First-principles data

Y2Sc2HfN5 [R-3m, rhombohedral] | GGA-PBEsol | shear modulus G: 153 GPa | Young's modulus: 368 GPa
Cs20IrAs3S16F8 [Amm2, orthorhombic] | HSEsol | crystallographic density Dx: 3.67 g/cm^3 | formation energy with respect to competing phases: 83 meV atom⁻¹
ZrTaSi [I4/mmm, tetragonal] | r²SCAN | total magnetic moment per atom: 0.00 μB per atom
K3IrSn12 [Fm-3, cubic] | a learned potential, on slabs that it relaxed and DFT didn't | ⟨γ⟩_Wulff (MLIP-relaxed slabs, not DFT-relaxed): 0.20 J m-2 | relative area of the predominant {hkl} family on the equilibrium crystal shape (ECS), from MLIP-optimized slabs without DFT reoptimization: 48 % | equilibrium crystal shape (ECS) flatness (slabs relaxed by ML potential, not DFT): 1 | equilibrium crystal shape (ECS) elongation from MLFF-relaxed slabs without DFT relaxation: 1 | Wulff shape sphericity (MLIP-relaxed slabs, no DFT relaxation): 0.95
Ta2VIr2PtAl2Sb [I-4m2, tetragonal] | r²SCAN | calculated lowest direct bandgap: 0.21 eV
Pr3RhTe4 [R3m] | r2SCAN+rVV10 | crystallographic density Dx: 6.39 g/cm^3 | formation energy with respect to competing phases: 211 meV atom⁻¹
(110)-oriented Fe2TiSi surface [Fm-3m, cubic] | RPBE | RPBE-calculated nitrogen adsorption energy ΔE_N*: -1.62 eV
RaSi5PN9 [Cm] | r²SCAN | calculated energy band gap: 4.51 eV